First-principles data

compound; space group; system; method; remark; Mo 3d core-level binding energy shift from the defect-free crystal [eV]; Mo 3d initial-state CLS vs. defect-free bulk [eV]; screening contribution to the Mo 3d binding-energy shift with respect to the pristine crystal [eV]
2H-MoS₂; P6₃/mmc; Ti_Mo, 2H polytype, at the measured lattice, charge -2, atom: Mo with 6 S at 2.39 to 2.41 Å, 3.2 Å from the defect; r2SCAN ΔSCF; such values missed their lab check, which had only other elements; -0.98; -0.96; -0.02